Calculations on ThCr2Si2-type Ru2BaAs2(1 0 1) (film thickness 11.8 Å) with rev-vdW-DF2 yield a surface energy of 1.4 J/m2.
Calculations on the (10-10) surface of Ti2Ni3Cu3 (R32) (7.8 Å film) with MACE-MPA-0 (machine-learned potential) yield a surface energy of 1.8 J/m2.
Calculations on the (100) surface of Ba2Cu2Cd2S5 (C2/m) (6.6 Å film) with HSE06 hybrid DFT yield a surface energy of 0.5 J/m2.
With r²SCAN+SOC, we obtain for the (001) surface of Pd3AgZn (C2/m) (7.0 Å film) (remark: doubtful: it includes the strain energy of another functional's geometry) a surface energy of 1.5 J/m2.
Calculations on Ni3Ti2Si4(1 1 0) (Cmce) (film thickness 4.7 Å) with r2SCAN meta-GGA yield a surface energy of 2.0 J/m2.
With EAM (force field), we obtain for Ni2PtCo2(0 0 1) (C2/m) (film thickness 8.1 Å) a surface energy of 2.5 J/m2.
With r2SCAN meta-GGA, we obtain for GaCuY2(1 1 0) (Fm-3m) (film thickness 7.4 Å) a surface energy of 1.2 J/m2.
Calculations on the (101) surface of Mg2NbPd3 (P4/mmm) (14.1 Å film) with DFT (PBEsol) yield a surface energy of 1.9 J/m2.
Calculations on SnYCsCl6(11-20) (P312) (film thickness 3.6 Å) with HSE06 hybrid DFT (remark: doubtful: it includes the strain energy of another functional's geometry) yield a surface energy of 0.2 J/m2.
Calculations on the (100) surface of K2MgSnTe4 (I-42m) (4.3 Å film) with PET-OMat-S+D3(BJ) (machine-learned potential) yield a surface energy of 0.3 J/m2.
Calculations on the (100) surface of Ba2InO4 (I4/mmm) (10.5 Å film) with r2SCAN meta-GGA yield a surface energy of 0.8 J/m2.
With DFT-LDA, we obtain for ZrInAgTe3(0 1 0) (P21/m) (film thickness 8.2 Å) (remark: doubtful: it includes the strain energy of another functional's geometry) a surface energy of 0.5 J/m2.
With HSE12s, we obtain for Ag2BaSiS2Te2(1 0 0) (C2) (film thickness 17.8 Å) (remark: doubtful: it includes the strain energy of another functional's geometry) a surface energy of 0.2 J/m2.
With SG4, we obtain for the (010) surface of Pt3S2Se2Te2 (Cm) (5.8 Å film) (remark: doubtful: it includes the strain energy of another functional's geometry) a surface energy of 0.9 J/m2.
With HSE06 hybrid DFT, we obtain for MgK2H3F(1 0 0) (Immm) (film thickness 9.9 Å) a surface energy of 0.3 J/m2.
With r2SCAN meta-GGA, we obtain for InGeGaTe3(11-20) (P3m1) (film thickness 8.4 Å) (remark: doubtful: it includes the strain energy of another functional's geometry) a surface energy of 0.1 J/m2.
With r²SCAN+rVV10, we obtain for the (100) surface of Mg4RhNi (I422) (9.3 Å film) a surface energy of 1.6 J/m2.
With HSE06 hybrid DFT, we obtain for BiZr2Sc(0 0 1) (Cmcm) (film thickness 6.4 Å) (remark: doubtful: it includes the strain energy of another functional's geometry) a surface energy of 1.4 J/m2.
With r2SCAN meta-GGA, we obtain for ZnBaGe(11-20) (P63/mmc) (film thickness 4.4 Å) a surface energy of 0.7 J/m2.
Calculations on HfSrP2(11-20) (R3m) (film thickness 9.6 Å) with HSE06 hybrid DFT (remark: doubtful: it includes the strain energy of another functional's geometry) yield a surface energy of 1.0 J/m2.
With r2SCAN meta-GGA, we obtain for Hf4CN(1 1 0) (I41md) (film thickness 10.7 Å) a surface energy of 2.7 J/m2.
Calculations on the (010) surface of RbNa4I5 (C2/m) (9.3 Å film) with HSE06 hybrid DFT yield a surface energy of 0.2 J/m2.
Calculations on Pt2MgSrSi2(10-10) (P-3m1) (film thickness 11.0 Å) with PET-OMAD-S (machine-learned potential) yield a surface energy of 1.5 J/m2.
With r²SCAN+SOC, we obtain for MoZrN(1 0 0) (P4/nmm) (film thickness 8.0 Å) a surface energy of 3.1 J/m2.